HfZrO₄ (hafnium zirconate) in Pc, Sc_Hf–Ta_Hf, polar orthorhombic phase, Hf and Zr in alternate (001) planes, charge -1, spin 1/2, about C1 symmetry, nucleus: O with 1 Ta at 2.05 Å, 1 Zr at 2.13 Å and 1 Hf at 2.15 Å, 2.05 Å from the atom with the most spin / HSE06 / ¹⁷O HFC principal value Aii (lowest in magnitude) -3.00 MHz / ¹⁷O principal hyperfine coupling constant (middle by magnitude) 6.96 MHz / ¹⁷O principal hyperfine coupling constant (largest in magnitude) 8.30 MHz / core contribution to the ¹⁷O Fermi contact term 0.85 MHz
β-gallia in C2/m, F_O–Zn_Ga, charge +1, spin 1/2, on the Ga site with 4 O at a mean 1.84 Å and the O site with 3 Ga at a mean 1.91 Å, about C1 symmetry, nucleus: O with 3 Ga at 1.88 to 2.04 Å, 2.39 Å from the atom with the most spin / HSE06 / ¹⁷O HFC principal value Aii (lowest in magnitude) -10.9 MHz / ¹⁷O principal hyperfine coupling constant (middle by magnitude) -11.0 MHz / ¹⁷O principal hyperfine coupling constant (largest in magnitude) -147 MHz / core contribution to the ¹⁷O Fermi contact term 38.8 MHz
monoclinic hafnium dioxide, Ba_Hf–Ba_Hf, charge -1, spin 1/2, about C1 symmetry, nucleus: O with 1 O at 2.01 Å and 3 Hf at 2.07 to 2.28 Å, 2.01 Å from the atom with the most spin / HSE06 (remark: this charge is never the stable one) / ¹⁷O HFC principal value Aii (lowest in magnitude) -23.1 MHz / ¹⁷O principal hyperfine coupling constant (middle by magnitude) -24.3 MHz / ¹⁷O principal hyperfine coupling constant (largest in magnitude) -235 MHz / core contribution to the ¹⁷O Fermi contact term 60.5 MHz
θ-Al2O3 in C2/m, Mg on Al's site next to N on O's site, charge +1, spin 1/2, on the O site with 3 Al at a mean 1.83 Å and the Al site with 6 O at a mean 1.93 Å, about C1 symmetry, nucleus: O with 1 N at 1.38 Å and 2 Al at 1.86 to 2.23 Å, 1.38 Å from the atom with the most spin / HSE06 / ¹⁷O HFC principal value Aii (lowest in magnitude) 12.0 MHz / ¹⁷O principal hyperfine coupling constant (middle by magnitude) 14.4 MHz / ¹⁷O principal hyperfine coupling constant (largest in magnitude) -94.7 MHz / core contribution to the ¹⁷O Fermi contact term 28.2 MHz
m-zirconium oxide, point defect Co_Zr, charge -2, spin 3/2, about C1 symmetry, nucleus: O with 3 Zr at 2.11 to 2.21 Å and 1 Co at 2.23 Å, 2.23 Å from the atom with the most spin / HSE06 / ¹⁷O HFC principal value Aii (lowest in magnitude) -7.31 MHz / ¹⁷O principal hyperfine coupling constant (middle by magnitude) -7.36 MHz / ¹⁷O principal hyperfine coupling constant (largest in magnitude) -13.2 MHz / core contribution to the ¹⁷O Fermi contact term 0.89 MHz
rutile stannic oxide in P4₂/mnm, Zn_Sn–Hᵢ, charge 0, spin 1/2, about C1 symmetry, nucleus: O with 2 Sn at 2.15 to 2.16 Å and 1 Zn at 2.35 Å, with the most spin / HSE06 / ¹⁷O HFC principal value Aii (lowest in magnitude) 82.1 MHz / ¹⁷O principal hyperfine coupling constant (middle by magnitude) 84.5 MHz / ¹⁷O principal hyperfine coupling constant (largest in magnitude) -318 MHz / core contribution to the ¹⁷O Fermi contact term 115 MHz
hexagonal germanium oxide, Hf_Ge–V_Ge, charge -1, spin 1/2, about C1 symmetry, nucleus: O with 1 Ge at 1.70 Å and 1 Hf at 2.10 Å, part of the defect, 2.51 Å from the atom with the most spin / HSE06 / ¹⁷O HFC principal value Aii (lowest in magnitude) -4.21 MHz / ¹⁷O principal hyperfine coupling constant (middle by magnitude) -4.87 MHz / ¹⁷O principal hyperfine coupling constant (largest in magnitude) -17.5 MHz / core contribution to the ¹⁷O Fermi contact term 3.33 MHz
alpha-quartz silicon dioxide, Ge_Si–Cuᵢ, charge +2, spin 1/2, about C1 symmetry, nucleus: O with 1 Si at 1.68 Å, 1 Ge at 1.78 Å and 1 Cu at 2.16 Å, 2.16 Å from the atom with the most spin / HSE06 / ¹⁷O HFC principal value Aii (lowest in magnitude) -21.1 MHz / ¹⁷O principal hyperfine coupling constant (middle by magnitude) -21.2 MHz / ¹⁷O principal hyperfine coupling constant (largest in magnitude) -44.6 MHz / core contribution to the ¹⁷O Fermi contact term 5.58 MHz
periclase (magnesia), point defect Ti_Mg, charge +1, spin 1/2, about D4h symmetry, nucleus: O with 1 Ti at 2.09 Å and 5 Mg at 2.12 to 2.14 Å, 2.09 Å from the atom with the most spin, mean of 4 alike / HSE06 / ¹⁷O HFC principal value Aii (lowest in magnitude) 4.65 MHz / ¹⁷O principal hyperfine coupling constant (middle by magnitude) 5.21 MHz / ¹⁷O principal hyperfine coupling constant (largest in magnitude) -7.13 MHz / core contribution to the ¹⁷O Fermi contact term 1.92 MHz